Relaxed structures from a DFT study of these cases:
- N on O's site with added F near the interface of amorphous SiO2 on amorphous InGaZnO4
- N on O's site near the interface of amorphous SiO2 on amorphous InGaZnO4

They can include metastable forms and reference structures, such as a clean host or a free molecule. Learned potentials proposed many of the starting structures, and made any amorphous part.

A periodic cell (FGa20In20NO149Si35Zn20, charge +2), relaxed in r2SCAN:
246
Lattice="11 0 0 0 11 0 0 0 26.3236" pbc="T T T"
O 4.697 10.282 0.046
O 6.891 4.52 0.072
Si 9.318 10.059 0.108
O 7.626 9.974 0.215
O 6.698 1.871 0.439
Zn 8.855 2.074 0.385
Zn 0.47 5.798 0.442
O 9.823 0.512 0.465
O 4.62 3.756 0.547
O 1.562 7.474 0.543
O 2.098 2.478 0.63
Ga 6.22 0.123 0.701
O 2.057 10.363 0.792
In 5.406 5.789 0.95
O 9.579 5.996 0.991
O 6.657 7.45 1.145
O 9.988 9.009 1.178
O 9.057 3.225 1.943
Zn 2.981 3.85 1.852
In 8.632 7.541 1.874
Ga 0.89 8.743 1.865
In 1.841 0.997 2.09
O 1.07 4.738 2.068
O 5.935 10.771 2.478
Ga 10.648 3.656 2.687
O 4.253 5.415 2.675
Zn 4.505 9.394 2.751
O 2.645 8.476 2.911
Zn 7.759 2.443 3.046
O 5.931 2.863 3.144
O 10.938 7.508 3.093
O 0.612 10.258 3.117
O 0.459 2.1 3.26
O 3.096 2.518 3.312
O 3.393 10.944 3.354
Zn 0.811 5.891 3.696
Zn 3.674 6.998 3.716
O 8.099 8.514 3.665
Zn 7.358 10.274 3.746
Ga 5.435 4.491 3.826
O 6.877 5.633 3.932
O 8.433 0.886 3.963
In 4.949 1.226 3.967
Ga 2.119 9.905 4.178
O 10.256 4.595 4.301
In 10.453 0.691 4.428
O 5.069 8.27 4.376
In 9.875 8.103 4.767
O 2.359 6.116 4.864
Zn 6.794 7.399 4.918
Ga 2.3 2.165 4.966
In 8.311 4.825 5.245
O 6.233 10.98 5.255
O 1.418 0.541 5.355
O 4.607 4.512 5.478
O 7.081 3.171 5.653
O 3.924 1.688 5.751
O 8.58 6.832 5.813
O 2.219 9.099 5.793
O 10.02 9.958 5.759
O 1.681 3.566 6.017
O 9.93 1.965 6.075
Zn 10.776 3.685 6.082
O 0.118 7.089 6.134
Zn 5.23 9.385 6.059
In 7.793 1.235 6.233
Ga 1.891 7.388 6.214
Ga 2.994 4.869 6.337
Ga 5.56 3.608 6.791
N 9.184 10.369 6.866
O 6.495 8.108 6.982
O 9.366 4.654 7.179
In 1.295 10.425 7.227
Ga 4.166 0.871 7.411
O 2.871 6.42 7.382
Ga 9.889 6.456 7.365
O 4.287 10.071 7.565
O 5.63 1.974 7.663
O 6.462 4.993 7.735
O 3.651 3.882 7.894
Ga 7.883 9.011 7.861
O 10.145 10.762 7.875
F 7.017 10.913 7.956
O 2.411 1.048 8.142
Zn 10.098 1.752 8.102
O 8.217 2.224 8.239
O 9.177 7.773 8.442
Zn 5.991 6.822 8.497
Ga 2.265 2.823 8.599
Ga 7.845 4.026 8.558
O 1.458 8.87 8.556
O 0.427 3.063 8.789
O 0.261 6.056 8.804
Ga 6.579 1.465 9.264
In 2.353 7.009 9.329
O 4.421 7.643 9.511
O 7.068 9.031 9.587
In 4.906 9.608 9.619
Ga 10.761 4.519 9.729
Zn 4.729 4.1 9.752
O 4.928 0.637 9.873
O 6.512 3.309 9.903
O 8.918 4.775 9.886
Zn 10.34 7.519 9.937
O 3.121 2.917 10.284
Zn 1.133 9.668 10.321
O 6.387 6.187 10.453
O 3.509 5.562 10.585
O 7.614 0.824 10.675
O 10.469 10.56 10.712
In 8.428 9.96 10.835
O 1.051 7.748 10.931
O 2.911 10 11.065
In 3.324 1.052 11.216
Ga 7.989 5.773 11.212
O 9.787 2.503 11.443
O 0.545 4.858 11.38
Ga 4.854 6.71 11.358
Zn 2.396 4.216 11.541
O 9.205 7.123 11.557
In 7.709 2.628 11.719
Ga 10.729 0.987 11.911
O 1.431 1.628 12.084
O 4.931 8.441 12.144
O 5.745 2.451 12.431
O 7.732 4.57 12.576
In 0.437 6.738 12.634
Zn 10.421 3.853 12.678
O 7.774 9.524 12.745
In 2.997 9.042 13.011
O 4.747 5.661 13.082
O 3.713 1.042 13.301
O 10.063 0.01 13.392
O 2.436 6.912 13.38
Zn 8.69 7.901 13.374
O 2.557 4.219 13.48
Ga 5.989 9.162 13.548
O 6.101 0.088 13.716
Si 5.25 1.488 13.675
O 10.218 5.495 13.74
O 10.541 8.352 13.669
Zn 8.07 0.201 13.848
Si 3.321 5.614 13.92
O 1.483 10.113 13.878
In 6.156 4.172 13.994
In 1.998 2.134 14.105
O 8.324 2.101 14.059
O 10.929 2.699 14.152
Si 10.938 9.845 14.18
O 6.976 7.753 14.351
O 4.337 9.175 14.651
O 5.324 2.498 14.905
Si 9.568 2.533 15.038
Si 9.86 5.432 15.332
O 6.495 5.375 15.547
O 3.575 5.664 15.506
O 9.194 3.994 15.644
O 8.831 6.635 15.672
Si 7.193 6.782 15.673
O 10.39 9.953 15.707
O 2.191 2.141 16.077
O 0.249 5.635 16.109
O 9.896 1.496 16.224
Si 4.207 9.766 16.188
O 5.511 10.687 16.353
O 2.876 10.624 16.46
O 8.005 10.801 16.529
Si 9.618 10.974 16.696
O 6.705 7.557 16.995
O 4.559 3.781 17.096
Si 3.747 5.153 17.052
Si 2.589 1.069 17.191
Si 6.644 0.239 17.34
O 4.294 8.582 17.263
O 6.469 1.837 17.504
Si 0.729 5.529 17.645
O 2.255 5 17.675
Si 5.373 7.574 17.923
O 3.918 1.462 18.044
Si 5.096 2.572 18.001
O 4.607 6.166 17.974
O 10.078 10.725 18.207
O 1.404 0.921 18.276
O 0.651 7.028 18.26
O 10.709 4.56 18.449
O 6.576 10.557 18.802
Si 0.028 0.726 19.072
O 10.161 2.083 19.222
O 5.884 8.085 19.379
O 5.433 3.139 19.483
O 2.654 8.126 19.623
Si 10.405 3.593 19.71
Si 1.195 7.426 19.719
Si 5.958 9.614 19.957
O 3.163 4.083 20.43
O 4.419 9.958 20.351
O 0.329 0.101 20.52
O 0.211 8.461 20.477
O 9.135 4.126 20.592
O 1.339 6.067 20.574
O 0.698 3.538 20.668
Si 4.733 3.889 20.709
O 5.322 5.386 20.931
Si 3.375 8.85 20.886
Si 1.799 4.615 21.083
Si 0.655 9.764 21.35
O 6.793 9.78 21.319
O 2.227 9.621 21.724
O 4.057 7.675 21.788
O 4.927 3.031 22.069
Si 5.03 6.434 22.122
Si 8.816 3.995 22.172
O 7.524 3.076 22.45
O 6.47 7.028 22.504
O 1.935 4.746 22.686
O 10.866 9.822 22.742
O 8.913 8.066 22.849
Si 6.795 10.4 22.828
O 6.104 0.86 22.883
O 10.153 3.436 22.891
O 8.55 5.434 22.923
Si 6.123 2.459 22.983
Si 7.887 6.89 23.214
O 8.373 10.644 23.163
O 4.385 5.585 23.381
Si 9.466 9.489 23.421
Si 2.943 5.02 23.897
O 6.108 9.431 23.906
O 5.84 2.91 24.525
Si 10.542 3.428 24.456
O 0.699 2.332 24.717
O 2.987 3.612 24.72
O 2.362 6.239 24.825
O 7.634 6.89 24.837
O 9.709 9.397 25.013
O 2.916 0.847 25.076
O 10.858 4.904 25.105
O 2.813 9.02 25.053
O 9.087 3.145 25.178
Si 2.203 2.315 25.335
In 8.698 5.22 25.64
In 6.214 8.408 25.624
Si 2.763 7.529 25.726
Si 3.11 10.418 25.858
Si 5.944 3.205 26.102
O 4.32 7.272 26.213

A periodic cell (FGa20In20NO149Si35Zn20, charge +4), relaxed in r2SCAN:
246
Lattice="11 0 0 0 11 0 0 0 26.3236" pbc="T T T"
O 6.931 4.458 0.046
Si 9.319 10.026 0.135
O 7.617 9.912 0.25
O 6.674 1.811 0.371
Zn 8.819 2.039 0.378
Zn 0.487 5.663 0.393
O 4.558 10.211 0.35
O 4.647 3.732 0.539
O 1.599 7.322 0.548
O 9.774 0.474 0.562
O 2.152 2.504 0.614
Ga 6.212 0.077 0.703
In 5.46 5.739 0.924
O 9.598 5.901 0.909
O 1.897 10.316 0.887
O 6.704 7.394 1.148
O 10.032 8.958 1.176
Ga 0.862 8.558 1.82
Zn 3.043 3.859 1.86
In 8.691 7.435 1.851
O 9.055 3.157 1.974
In 1.966 1.065 2.067
O 1.091 4.628 2.058
O 5.967 10.839 2.511
Zn 4.473 9.428 2.551
Ga 10.672 3.553 2.66
O 4.288 5.398 2.663
O 2.551 8.443 2.872
O 10.874 7.3 2.98
Zn 7.783 2.414 3.116
O 0.457 1.95 3.186
O 5.953 2.836 3.173
O 3.338 10.907 3.329
O 3.112 2.509 3.386
O 8.184 8.568 3.602
O 0.302 9.865 3.649
Zn 0.836 5.79 3.654
Zn 3.688 7.003 3.661
Zn 7.366 10.282 3.748
Ga 5.503 4.497 3.802
O 6.942 5.659 3.864
In 4.956 1.189 3.98
O 8.482 0.877 4.118
O 5.104 8.29 4.213
Ga 2.101 9.816 4.174
O 10.326 4.479 4.315
In 10.525 0.688 4.509
In 10.023 8.288 4.62
O 2.374 6.053 4.835
Zn 6.849 7.46 4.753
Ga 2.418 2.11 5.088
In 8.394 4.934 5.197
O 6.237 10.951 5.267
O 1.542 0.471 5.422
O 4.673 4.539 5.454
O 7.181 3.269 5.609
O 8.662 6.967 5.724
O 2.628 8.951 5.706
O 4.058 1.705 5.85
Zn 5.156 9.357 5.958
O 1.739 3.506 6.126
Zn 10.808 3.676 6.11
O 0.16 7.364 6.138
O 9.713 10.025 6.148
In 7.769 1.321 6.213
O 9.988 1.891 6.187
Ga 1.95 7.331 6.164
Ga 3.061 4.838 6.317
Ga 5.629 3.617 6.758
O 6.304 8.005 6.978
N 10.667 10.12 7.008
O 9.427 4.76 7.14
In 2.103 10.324 7.247
Ga 9.878 6.621 7.281
O 2.833 6.345 7.406
O 4.288 10.136 7.542
Ga 4.376 0.981 7.615
O 5.97 1.909 7.551
O 6.492 5.005 7.713
F 7.646 10.65 7.667
O 3.844 3.861 7.876
O 10.449 10.838 7.981
Ga 7.549 8.802 8.055
O 2.558 1.162 8.197
Zn 10.184 1.91 8.179
O 8.324 2.272 8.295
Zn 5.659 6.691 8.394
O 9.139 7.957 8.384
Ga 2.349 2.929 8.591
Ga 7.88 4.082 8.559
O 1.629 8.941 8.641
O 0.507 3.202 8.816
O 0.181 6.211 8.781
Ga 6.684 1.555 9.32
In 2.252 7.036 9.355
O 4.333 7.677 9.495
O 4.942 0.731 9.628
Ga 10.739 4.653 9.705
O 6.895 9.136 9.738
In 4.779 9.639 9.796
O 6.565 3.346 9.917
Zn 4.802 4.221 9.864
O 8.895 4.918 9.862
Zn 10.183 7.544 9.995
O 3.174 3.049 10.291
Zn 1.11 9.756 10.343
O 6.173 6.06 10.422
O 3.368 5.654 10.63
O 7.619 0.808 10.7
O 10.425 10.627 10.702
O 0.911 7.844 10.937
In 8.403 9.939 10.975
O 2.955 10.162 11.049
In 3.436 1.222 11.24
Ga 7.824 5.781 11.183
O 9.703 2.582 11.428
O 0.484 4.969 11.372
Ga 4.735 6.77 11.377
O 8.912 7.248 11.49
Zn 2.307 4.248 11.562
Ga 10.692 1.084 11.893
In 7.62 2.571 11.853
O 1.417 1.745 12.03
O 4.887 8.525 12.121
O 5.518 2.153 12.171
Zn 10.345 3.949 12.643
O 7.584 4.574 12.563
In 0.473 6.816 12.684
O 7.732 9.549 12.88
O 4.698 5.714 13.084
In 2.987 9.227 13.05
O 9.975 0.087 13.345
O 3.603 0.954 13.376
O 2.436 7.017 13.395
Zn 8.627 7.857 13.42
O 2.474 4.306 13.495
Si 5.156 1.454 13.615
O 10.466 8.418 13.602
Ga 5.947 9.161 13.605
O 10.123 5.609 13.701
O 6.032 0.091 13.807
O 1.386 10.207 13.809
Si 3.271 5.683 13.933
O 8.236 2.133 14.037
Zn 7.994 0.195 14.05
In 1.914 2.169 14.095
O 10.848 2.759 14.096
In 6.112 4.34 14.081
Si 10.846 9.915 14.12
O 6.88 7.69 14.35
O 5.301 2.601 14.711
O 4.296 9.154 14.684
Si 9.498 2.591 15.001
Si 9.816 5.499 15.317
O 3.584 5.715 15.503
O 9.125 4.062 15.58
O 6.5 5.4 15.698
O 8.803 6.714 15.682
Si 7.16 6.833 15.739
O 10.318 10.007 15.652
O 2.138 2.153 16.055
O 0.218 5.662 16.076
O 9.823 1.547 16.178
Si 4.148 9.749 16.228
O 2.826 10.633 16.441
O 5.465 10.642 16.403
O 7.952 10.836 16.473
Si 9.571 0.021 16.669
O 4.523 3.777 17.027
Si 3.733 5.167 17.045
O 6.657 7.655 17.016
Si 2.538 1.082 17.174
O 4.204 8.558 17.293
Si 6.602 0.234 17.357
O 6.412 1.835 17.453
O 2.232 5.016 17.636
Si 0.705 5.544 17.622
O 3.869 1.483 18.019
Si 5.053 2.586 17.969
O 4.614 6.15 17.98
Si 5.323 7.589 17.954
O 1.352 0.928 18.248
O 10.022 10.754 18.172
O 0.631 7.032 18.256
O 10.688 4.557 18.404
O 6.577 10.574 18.832
Si 10.984 0.733 19.059
O 10.119 2.091 19.203
O 5.418 3.176 19.428
O 5.843 8.101 19.401
O 2.632 8.106 19.644
Si 10.399 3.599 19.68
Si 1.164 7.421 19.726
Si 5.925 9.63 19.983
O 4.379 9.974 20.346
O 3.17 4.138 20.384
O 0.293 0.094 20.495
O 0.179 8.461 20.476
O 0.711 3.52 20.612
O 9.149 4.147 20.581
O 1.287 6.06 20.581
Si 4.736 3.925 20.668
O 5.344 5.413 20.901
Si 3.35 8.854 20.896
Si 1.791 4.61 21.053
Si 0.623 9.768 21.343
O 6.73 9.754 21.37
O 2.193 9.619 21.729
O 4.062 7.692 21.8
O 4.929 3.045 22.014
Si 5.036 6.441 22.106
Si 8.829 3.962 22.151
O 7.526 3.057 22.415
O 6.474 7.03 22.524
O 1.941 4.693 22.659
O 10.827 9.853 22.733
O 6.067 0.865 22.869
Si 6.112 2.463 22.938
O 10.159 3.366 22.861
O 8.569 5.394 22.941
O 8.923 8.052 22.857
Si 6.738 10.398 22.868
Si 7.907 6.862 23.195
O 8.317 10.613 23.21
O 4.396 5.554 23.342
Si 9.446 9.487 23.43
Si 2.968 4.956 23.854
O 6.021 9.5 24.007
Si 10.566 3.335 24.42
O 5.831 2.927 24.479
O 0.729 2.246 24.707
O 3.023 3.534 24.667
O 2.398 6.161 24.811
O 7.662 6.853 24.824
O 9.706 9.399 25.026
O 10.895 4.811 25.055
O 2.775 8.965 25.149
O 2.914 0.763 25.18
O 9.116 3.059 25.156
Si 2.232 2.267 25.319
In 8.722 5.146 25.548
In 6.286 8.323 25.607
Si 2.794 7.433 25.727
Si 3.023 10.342 25.981
Si 5.952 3.171 26.057
O 4.36 7.218 26.2

A periodic cell (FGa20In20NO149Si35Zn20, charge +2), relaxed in r2SCAN:
246
Lattice="11 0 0 0 11 0 0 0 26.3236" pbc="T T T"
O 6.897 4.522 0.112
Si 9.316 10.058 0.116
O 7.622 9.985 0.215
O 4.644 10.3 0.152
O 6.692 1.878 0.424
Zn 8.851 2.077 0.4
O 9.817 0.512 0.478
Zn 0.488 5.787 0.477
O 4.614 3.774 0.551
O 1.57 7.462 0.567
Ga 6.216 0.134 0.707
O 2.074 2.491 0.653
O 1.981 10.364 0.802
In 5.436 5.808 0.978
O 9.61 5.997 1.069
O 6.732 7.442 1.17
O 9.997 9.004 1.174
Zn 2.998 3.872 1.861
Ga 0.877 8.758 1.871
O 9.108 3.205 1.973
In 8.698 7.544 2.002
In 1.812 1.008 2.103
O 1.088 4.747 2.114
O 5.969 10.811 2.491
Ga 10.685 3.648 2.739
O 4.283 5.44 2.688
Zn 4.516 9.426 2.675
O 2.643 8.491 2.875
Zn 7.795 2.456 3.088
O 5.971 2.91 3.143
O 10.896 7.564 3.171
O 0.591 10.265 3.158
O 3.118 2.54 3.31
O 3.401 10.963 3.296
O 0.502 2.106 3.37
Zn 0.773 5.935 3.73
Zn 3.67 7.028 3.708
Ga 5.497 4.543 3.824
O 8.177 8.595 3.753
Zn 7.343 10.314 3.809
In 4.932 1.278 3.924
O 6.936 5.701 3.909
O 8.445 0.912 4.029
Ga 2.145 9.912 4.147
O 10.291 4.595 4.344
O 5.093 8.301 4.309
In 10.483 0.68 4.54
O 2.377 6.095 4.85
Zn 6.823 7.457 4.919
In 9.951 8.278 4.921
Ga 2.309 2.175 4.957
In 8.361 4.9 5.234
O 6.143 0.04 5.255
O 1.549 0.5 5.357
O 4.674 4.605 5.476
O 7.128 3.255 5.64
O 2.349 8.999 5.704
O 3.972 1.804 5.754
O 8.608 6.9 5.851
Zn 5.166 9.402 5.991
O 9.905 1.999 6.099
O 1.706 3.55 6.064
O 0.148 7.044 6.147
N 9.996 10.153 6.15
In 7.72 1.284 6.22
Zn 10.796 3.699 6.156
Ga 1.914 7.339 6.226
Ga 3.034 4.854 6.305
O 8.614 10.176 6.451
Ga 5.6 3.668 6.783
O 6.376 8.088 6.967
O 9.363 4.674 7.195
In 1.838 10.37 7.247
Ga 4.286 0.988 7.404
O 2.875 6.361 7.398
Ga 9.88 6.489 7.381
O 10.659 10.544 7.368
O 4.178 10.152 7.483
O 5.798 1.998 7.603
O 6.515 4.984 7.78
Ga 7.771 8.975 7.835
O 3.756 3.883 7.88
Zn 10.203 1.522 7.993
F 6.943 10.865 8.011
O 2.559 1.127 8.206
O 8.33 2.123 8.271
O 9.207 7.895 8.398
Ga 7.922 3.961 8.528
Zn 5.932 6.778 8.484
Ga 2.311 2.895 8.585
O 1.632 8.803 8.554
O 0.455 3.037 8.752
O 0.22 6.053 8.823
Ga 6.661 1.42 9.277
In 2.344 6.96 9.346
O 4.419 7.639 9.502
O 7.015 8.964 9.59
In 4.866 9.604 9.601
Ga 10.755 4.469 9.718
O 4.956 0.64 9.801
Zn 4.818 4.125 9.775
O 6.583 3.256 9.889
O 8.921 4.778 9.879
Zn 10.285 7.483 9.949
Zn 1.121 9.645 10.246
O 3.177 2.968 10.279
O 6.316 6.086 10.457
O 10.448 10.601 10.498
O 3.49 5.58 10.601
O 7.63 0.761 10.734
In 8.42 9.874 10.817
O 1.003 7.763 10.923
O 2.908 10.014 11.019
In 3.33 1.07 11.139
Ga 7.948 5.74 11.195
O 9.796 2.535 11.38
O 0.556 4.854 11.361
Ga 4.831 6.717 11.369
Zn 2.408 4.215 11.548
O 9.116 7.136 11.527
In 7.724 2.613 11.722
Ga 10.725 0.989 11.759
O 1.425 1.627 12.006
O 4.914 8.447 12.139
O 5.741 2.438 12.397
O 7.724 4.557 12.582
In 0.46 6.729 12.625
Zn 10.447 3.843 12.658
O 7.763 9.48 12.738
In 2.99 9.081 12.991
O 4.735 5.655 13.087
O 3.703 1.023 13.238
O 10.059 10.983 13.217
O 2.44 6.927 13.372
Zn 8.676 7.857 13.39
O 2.536 4.225 13.486
Si 5.237 1.473 13.635
O 10.533 8.349 13.613
Ga 5.975 9.15 13.551
O 6.09 0.075 13.688
Zn 8.068 0.186 13.732
O 10.223 5.495 13.715
O 1.463 10.14 13.848
Si 3.308 5.619 13.923
O 8.325 2.066 14.013
In 6.134 4.163 13.984
In 1.982 2.092 14.053
O 10.922 2.674 14.124
Si 10.907 9.858 14.089
O 6.944 7.737 14.355
O 4.321 9.181 14.644
O 5.299 2.481 14.869
Si 9.555 2.518 15.002
Si 9.848 5.419 15.305
O 6.485 5.354 15.547
O 3.559 5.683 15.508
O 9.167 3.984 15.586
O 8.818 6.627 15.632
O 10.299 9.989 15.59
Si 7.175 6.764 15.672
O 2.197 2.12 16.023
O 0.225 5.604 16.106
O 9.863 1.501 16.206
Si 4.201 9.76 16.186
O 5.501 10.684 16.356
O 2.865 10.61 16.456
O 7.984 10.79 16.586
Si 9.592 10.973 16.664
Si 3.734 5.157 17.05
O 6.705 7.529 17.006
O 4.549 3.786 17.072
Si 2.589 1.071 17.16
O 4.294 8.57 17.253
Si 6.618 0.243 17.362
O 6.457 1.847 17.5
Si 0.708 5.495 17.643
O 2.242 4.992 17.669
Si 5.369 7.566 17.929
O 3.913 1.468 18.016
Si 5.084 2.583 17.988
O 4.595 6.161 17.983
O 10.135 10.687 18.141
O 1.411 0.956 18.252
O 0.602 6.989 18.268
O 10.709 4.502 18.441
O 6.519 10.582 18.834
Si 0.043 0.697 19.038
O 10.152 2.035 19.217
O 5.873 8.091 19.381
O 5.404 3.153 19.471
O 2.605 8.081 19.629
Si 10.409 3.542 19.711
Si 1.141 7.39 19.729
Si 5.907 9.617 19.975
O 4.356 9.93 20.341
O 0.352 0.06 20.476
O 3.16 4.123 20.457
O 0.16 8.431 20.483
O 9.137 4.074 20.585
O 1.269 6.035 20.593
O 0.705 3.493 20.67
Si 4.73 3.899 20.715
O 5.354 5.381 20.945
Si 3.332 8.809 20.887
Si 1.773 4.599 21.106
Si 0.624 9.736 21.342
O 6.715 9.785 21.354
O 2.186 9.563 21.741
O 4.036 7.644 21.78
O 4.926 3.024 22.062
Si 5.025 6.422 22.135
Si 8.809 3.981 22.165
O 7.524 3.054 22.455
O 6.44 7.044 22.556
O 1.906 4.739 22.71
O 10.82 9.848 22.721
O 6.067 0.866 22.934
O 10.145 3.451 22.91
O 8.532 5.44 22.851
O 8.89 8.072 22.852
Si 6.748 10.402 22.864
Si 6.114 2.467 22.997
Si 7.884 6.875 23.21
O 8.33 10.641 23.175
O 4.37 5.558 23.376
Si 9.435 9.496 23.422
Si 2.932 5.008 23.912
O 6.07 9.447 23.965
O 5.836 2.957 24.527
Si 10.527 3.447 24.477
O 0.677 2.342 24.74
O 2.974 3.598 24.733
O 7.663 6.86 24.84
O 2.385 6.232 24.854
O 9.697 9.406 25.011
O 2.889 0.843 25.111
O 10.852 4.92 25.133
O 2.812 9.016 25.091
O 9.075 3.17 25.205
Si 2.18 2.314 25.358
In 8.712 5.237 25.726
In 6.279 8.384 25.65
Si 2.78 7.522 25.758
Si 3.078 10.416 25.901
Si 5.939 3.222 26.11
O 4.344 7.284 26.242

A periodic cell (FGa20In20NO149Si35Zn20, charge +3, net moment 1 μB), relaxed in r2SCAN:
246
Lattice="11 0 0 0 11 0 0 0 26.3236" pbc="T T T"
O 6.906 4.491 0.055
Si 9.302 10.032 0.126
O 7.602 9.941 0.215
O 4.588 10.242 0.259
O 6.672 1.844 0.379
Zn 8.825 2.06 0.39
Zn 0.462 5.711 0.436
O 9.77 0.486 0.519
O 4.625 3.753 0.531
O 2.128 2.512 0.622
O 1.554 7.384 0.564
Ga 6.207 0.107 0.69
In 5.435 5.768 0.934
O 9.574 5.941 0.941
O 1.924 10.354 0.865
O 6.68 7.424 1.159
O 9.989 8.973 1.183
Zn 3.02 3.872 1.862
In 8.666 7.463 1.899
Ga 0.833 8.626 1.882
O 9.058 3.198 1.964
In 1.929 1.061 2.081
O 1.075 4.655 2.076
O 5.976 10.825 2.485
Zn 4.511 9.406 2.58
Ga 10.672 3.557 2.689
O 4.284 5.402 2.669
O 2.616 8.443 2.852
O 10.853 7.341 3.036
Zn 7.786 2.437 3.103
O 0.435 1.953 3.212
O 5.952 2.857 3.151
O 3.385 10.921 3.288
O 3.102 2.523 3.358
O 0.413 9.912 3.46
O 8.171 8.578 3.638
Zn 0.805 5.813 3.688
Zn 3.688 7.001 3.674
Zn 7.379 10.304 3.743
Ga 5.507 4.509 3.802
O 6.945 5.672 3.865
In 4.962 1.205 3.956
O 8.481 0.906 4.075
Ga 2.152 9.835 4.142
O 5.111 8.283 4.241
O 10.326 4.484 4.338
In 10.526 0.638 4.541
In 10.011 8.33 4.687
O 2.377 6.047 4.835
Zn 6.85 7.46 4.805
Ga 2.407 2.132 5.052
In 8.399 4.932 5.192
O 6.225 10.973 5.239
O 1.582 0.476 5.34
O 4.678 4.554 5.457
O 7.182 3.267 5.594
O 8.659 6.953 5.744
O 2.581 8.956 5.694
O 4.056 1.749 5.818
Zn 5.163 9.375 5.951
O 9.791 10.072 5.975
O 1.734 3.512 6.112
O 0.167 7.304 6.139
In 7.804 1.316 6.186
O 9.99 1.896 6.181
Zn 10.798 3.655 6.155
Ga 1.955 7.325 6.163
Ga 3.06 4.832 6.318
Ga 5.632 3.603 6.739
O 6.311 7.999 6.964
N 10.719 10.15 7.066
O 9.405 4.749 7.158
In 1.977 10.33 7.21
Ga 9.881 6.599 7.287
O 2.848 6.343 7.403
O 5.946 1.898 7.526
O 4.25 10.137 7.502
Ga 4.34 0.979 7.557
F 7.576 10.634 7.581
O 6.49 4.984 7.713
O 3.82 3.842 7.88
Ga 7.584 8.806 8.007
O 10.231 10.748 8.094
O 2.529 1.147 8.152
Zn 10.182 1.737 8.185
O 8.316 2.252 8.278
Zn 5.714 6.686 8.407
O 9.12 7.895 8.408
Ga 7.906 4.064 8.525
Ga 2.316 2.901 8.58
O 1.72 8.935 8.671
O 0.474 3.162 8.783
O 0.198 6.183 8.788
Ga 6.665 1.556 9.279
In 2.278 7.012 9.353
O 4.361 7.654 9.504
O 4.921 0.73 9.608
Ga 10.749 4.613 9.692
O 6.887 9.146 9.679
In 4.741 9.641 9.685
Zn 4.774 4.179 9.811
O 6.546 3.341 9.904
O 8.907 4.854 9.874
Zn 10.222 7.54 9.98
O 3.145 3.008 10.284
Zn 1.121 9.742 10.332
O 6.24 6.098 10.422
O 3.416 5.615 10.616
O 7.611 0.815 10.658
O 10.447 10.575 10.792
O 0.942 7.82 10.943
In 8.404 9.952 10.881
O 2.971 10.141 11.059
Ga 7.869 5.759 11.178
In 3.453 1.196 11.251
O 0.496 4.931 11.366
Ga 4.776 6.755 11.362
O 9.715 2.53 11.46
O 9.001 7.185 11.51
Zn 2.325 4.233 11.554
In 7.624 2.572 11.809
Ga 10.71 1.044 11.944
O 1.432 1.703 12.063
O 4.89 8.483 12.149
O 5.537 2.141 12.181
Zn 10.366 3.912 12.645
O 7.601 4.556 12.558
In 0.447 6.791 12.67
O 7.729 9.549 12.789
In 2.99 9.168 13.037
O 4.711 5.696 13.086
O 10.006 0.065 13.421
O 3.629 0.953 13.394
O 2.425 6.978 13.387
Zn 8.636 7.891 13.371
O 2.499 4.273 13.49
Si 5.182 1.444 13.626
O 10.475 8.387 13.647
Ga 5.956 9.161 13.587
O 10.14 5.564 13.713
O 6.061 0.079 13.816
Si 3.281 5.66 13.925
O 1.413 10.152 13.851
Zn 8.027 0.188 13.96
O 8.251 2.122 14.031
In 1.937 2.159 14.106
O 10.866 2.739 14.118
In 6.134 4.325 14.068
Si 10.873 9.876 14.173
O 6.938 7.742 14.372
O 5.335 2.589 14.725
O 4.303 9.16 14.683
Si 9.506 2.565 15.005
Si 9.825 5.468 15.324
O 3.575 5.7 15.501
O 9.13 4.034 15.595
O 6.489 5.428 15.667
O 8.821 6.681 15.711
Si 7.187 6.842 15.739
O 10.346 9.97 15.707
O 2.152 2.151 16.07
O 0.231 5.629 16.081
O 9.826 1.521 16.186
Si 4.156 9.754 16.222
O 5.461 10.664 16.404
O 2.83 10.628 16.464
O 7.958 10.813 16.51
Si 9.573 0 16.689
O 4.533 3.775 17.033
Si 3.74 5.164 17.043
O 6.681 7.646 17.029
Si 2.545 1.079 17.188
O 4.226 8.561 17.287
Si 6.606 0.235 17.362
O 6.42 1.838 17.473
Si 0.715 5.537 17.626
O 2.243 5.015 17.651
O 3.874 1.484 18.036
Si 5.058 2.586 17.98
O 4.621 6.152 17.974
Si 5.338 7.588 17.951
O 0.635 7.034 18.243
O 10.024 10.757 18.199
O 1.357 0.934 18.264
O 10.696 4.565 18.425
O 6.563 10.575 18.836
Si 10.987 0.742 19.072
O 10.124 2.102 19.216
O 5.409 3.183 19.441
O 5.84 8.101 19.405
O 2.628 8.12 19.633
Si 10.395 3.609 19.698
Si 1.162 7.432 19.712
Si 5.92 9.63 19.986
O 3.154 4.132 20.407
O 4.376 9.975 20.354
O 0.294 0.11 20.512
O 0.175 8.474 20.458
O 0.697 3.537 20.642
O 9.137 4.155 20.589
O 1.286 6.073 20.571
Si 4.723 3.923 20.683
O 5.324 5.413 20.916
Si 3.341 8.857 20.894
Si 1.781 4.629 21.07
Si 0.615 9.771 21.343
O 6.735 9.769 21.363
O 2.185 9.62 21.727
O 4.04 7.69 21.797
O 4.92 3.043 22.027
Si 5.018 6.447 22.117
Si 8.814 3.981 22.163
O 7.518 3.064 22.419
O 6.456 7.041 22.516
O 1.923 4.744 22.673
O 10.819 9.841 22.73
O 6.068 0.87 22.882
O 10.146 3.403 22.878
O 8.54 5.412 22.938
O 8.903 8.057 22.855
Si 6.739 10.402 22.867
Si 6.107 2.469 22.952
Si 7.88 6.877 23.207
O 8.318 10.621 23.208
O 4.378 5.574 23.361
Si 9.437 9.486 23.433
Si 2.944 4.994 23.88
O 6.022 9.48 23.977
Si 10.545 3.377 24.442
O 5.824 2.943 24.486
O 0.704 2.284 24.717
O 2.995 3.567 24.677
O 2.376 6.197 24.836
O 7.629 6.871 24.831
O 9.703 9.391 25.023
O 10.872 4.851 25.082
O 2.762 8.993 25.137
O 2.9 0.799 25.15
O 9.091 3.098 25.167
Si 2.209 2.293 25.329
In 8.703 5.183 25.587
In 6.248 8.361 25.627
Si 2.758 7.476 25.755
Si 3.031 10.379 25.956
Si 5.939 3.197 26.067
O 4.325 7.252 26.227
